First-principles data

Within r2SCAN meta-GGA, Zn in the symmetric tilt Σ3(112)/[1-10] GB of fcc Cu (one solute atom per 0.63 nm²) (remark: only its sign was checked against measurements) is found to have a Rice-Wang change in the work of separation per solute atom (negative if embrittling) (solute at its most stable site on either fracture surface) of -0.23 eV and a change in the work of separation per area (solute at its most stable site on either fracture surface) of -0.06 J/m².